When the TiN electrode on a dielectric bilayer of 1.9 nm HfO₂ and 0.7 nm SiO₂ with 3 zirconium, 3 nitrogen and 4 molybdenum atoms in the capping, oxygen and contact planes respectively is calculated with r2SCAN, the threshold voltage is 0.473 V, the channel charge is 3.18 10¹²/cm² and the effective work function is 4.68 eV.

When TiC/1.8 nm HfO₂/0.7 nm SiO₂ (O-plane vacancies: 3, contact-plane vacancies: 4, 2nd plane: 3 N + 1 O) is calculated with drift-diffusion with the PBEsol/HSE06 barrier, the threshold voltage is -0.197 V and the channel charge is 14.5 10¹²/cm².